DFT results

HSE06 hybrid DFT run on La2CrAl3 (P6_3/mmc), manganese on the chromium site (Mn_Cr), 1/6 substitution finished: density of states N(E) averaged over approximately EF ± 0.4 eV = 0.456 states/eV per atom, electron spin polarization in an energy window around EF = 14.80 %, total spin moment ms of the cell = 21.22 Bohr magnetons, highest spin magnetic moment among all atomic sites = 4.341 Bohr magnetons
B3PW91 run on NbSb13Te21 (R3) (remark: doubtful) finished: calculated maximum gap around the Fermi energy = 0.781 eV, calculated occupied-unoccupied gap = 0.781 eV
r2SCAN meta-GGA run on CaAg8Zn4 (C2/m), neutral calcium interstitial (Ca_i), 26-atom supercell finished: density of states N(E) averaged over approximately EF ± 0.4 eV = 0.313 states/eV per atom
DFT-LDA run on orthorhombic AgGaS2(010), 7.9 Å thick film finished: ionization potential = 6.05 eV
DFT (PBEsol) run on LaTi2Zn9 (R-3m) finished: C13 = 65.10 GPa, C33 = 170.4 GPa, C44 = 61.40 GPa, highest spin magnetic moment among all atomic sites = 0.850 Bohr magnetons, polycrystalline Poisson's ratio ν (Hill average) = 0.260
HSE06 hybrid DFT run on HfZrNb2N4 (P-6m2), C substituting for N (next to 3 Nb and 3 Zr), 1 in 16 finished: density of states N(E) averaged over approximately EF ± 0.4 eV = 0.307 states/eV per atom
HSEsol run on Pt2Pd3Cu (P4/mmm) finished: density of states N(E) averaged over approximately EF ± 0.2 eV = 0.895 states/eV per atom
r2SCAN meta-GGA run on Zn2Pt16Si9 (P1), well-separated dopants (remark: doubtful: it includes the strain energy of another functional's geometry) finished: pair interaction energy (negative = attractive) = 0.236 eV
r2SCAN meta-GGA run on V3SnO8 (P2) finished: a-axis length = 4.536 Å, b-axis length = 5.501 Å, lattice constant c = 4.927 Å
DFT (PBEsol) run on Ni2InTe (Pbcm) finished: density of states N(E) averaged over approximately EF ± 0.4 eV = 0.569 states/eV per atom
r2SCAN meta-GGA run on Ti5NbAl2C4 (P3m1), neutral Al vacancy (next to 6 Al and 6 Ti), 48-atom cell finished: mean outward NN displacement Δr around the defect = 0.004 Å, greatest distance moved by any host atom = 0.066 Å
r2SCAN meta-GGA run on RbAuI4O12 (P1), neutral gold interstitial (Au_i), relative to the pure elements, supercell of 36 atoms finished: defect formation energy = 1.17 eV
HSE06+D3 run on TeSe2 (R-3m), atomically thin sheet, 1-layer-thick film finished: calculated Eg^dir = 1.510 eV
PET-MAD-S 1.6 (machine-learned potential) run on MoGeO2 (R-3m) finished: Voigt–Reuss–Hill shear modulus = 60.76 GPa, E_Hill = 157.6 GPa, C11 = 225.8 GPa, C12 = 149.8 GPa, C13 = 31.02 GPa, C33 = 289.9 GPa
HLE17 run on NbAlC (P4/nmm) finished: density of states N(E) averaged over approximately EF ± 0.2 eV = 0.485 states/eV per atom
DFT (PBEsol) run on ordered Ga0.25Al0.75N (P-4m2), neutral nitrogen vacancy (V_N) (next to 2 Al and 2 Ga), 32-atom supercell (remark: doubtful) finished: total spin moment ms of the cell = 0.250 Bohr magnetons, highest spin magnetic moment among all atomic sites = 0.011 Bohr magnetons
DFT (PBEsol) run on K2PdTe2(100) (Immm), 10.0 Å thick film (remark: doubtful) finished: workfunction = 3.49 eV
PET-MAD-S 1.6 (machine-learned potential) run on Ba2AgHg3Ga6 (P-6m2) finished: highest zone-center phonon frequency of the computed cell = 159.9 cm^-1, energy relative to the composition-weighted average of BaAg2Ga3 and BaHg2Ga3 in their P6/mmm forms = 2.489 meV atom⁻¹
DFT (PBEsol) run on ZnWO4 (P2/c), Co substituting for Zn, 1 in 8 (remark: doubtful) finished: calculated maximum gap around the Fermi energy = 0.661 eV
HSE06 hybrid DFT run on ScV2 (I4/mmm), (101) surface, 9.0 Å film (remark: doubtful: it includes the strain energy of another functional's geometry) finished: E_surf = 2.09 J/m2
OFR2 run on La4Ni3CO7 (Immm), far pair finished: density of states N(E) averaged over approximately EF ± 0.4 eV = 0.266 states/eV per atom, electron spin polarization in an energy window around EF = -10.24 %, highest spin magnetic moment among all atomic sites = 0.584 Bohr magnetons
SevenNet-l3i5 (machine-learned potential) run on K2MgGeS4 (C2) finished: Voigt–Reuss–Hill shear modulus = 8.74 GPa, E_Hill = 23.49 GPa, polycrystalline Poisson's ratio ν (Hill average) = 0.343, polycrystalline longitudinal elastic wave velocity vl = 3.980 km s⁻¹, polycrystalline shear wave velocity = 1.945 km s⁻¹, ΘD (elastic) = 216.2 K
DD-RSH-CAM run on Ga4SeS3 (P-6m2), Zn substituting for Ga (site 4 of 4), 1 in 24 (remark: doubtful) finished: total spin moment ms of the cell = 0.500 Bohr magnetons, highest spin magnetic moment among all atomic sites = 0.098 Bohr magnetons
MS-PBEl run on Ti2MoCo (P4/mmm) finished: density of states N(E) averaged over approximately EF ± 0.4 eV = 0.842 states/eV per atom, electron spin polarization in an energy window around EF = 5.93 %, highest spin magnetic moment among all atomic sites = 1.092 Bohr magnetons
DFT (PBEsol) run on HgTlCl (P4/nmm) finished: lowest zone-center optical phonon frequency (negative if imaginary) = 17.66 cm^-1
HISS run on SrO2, thin (100)-oriented layer, approx. thickness 10 Å, S instead of the outermost O finished: calculated band gap = 3.93 eV
r2SCAN+D3(BJ) run on Zr3Ti3SiAs2 (P31m), bismuth on the arsenic site (Bi_As), 1/6 substitution finished: energy of substitution = 2.52 eV
HSE06 hybrid DFT run on Pb4Sn2S3Se3 (Cm) finished: calculated maximum gap around the Fermi energy = 0.591 eV, calculated occupied-unoccupied gap = 0.591 eV
DFT-LDA run on Zr3RuZn2 (P-3m1) (remark: doubtful: it includes the strain energy of another functional's geometry) finished: formation enthalpy = -0.34 eV per atom
DFT-LDA run on SrRhAs(11-20) (P6_3/mmc), 8.3 Å thick film finished: workfunction = 3.72 eV
SevenNet-l3i5 (machine-learned potential) run on Ca5Zn2Al (Fmmm), Sn substituting for Zn, 1 in 8 finished: energy of substitution = -1.10 eV
PET-OMat-S (machine-learned potential) run on PdNiGeSi (Pmn2_1) finished: average volume per atom = 14.4 Å³/atom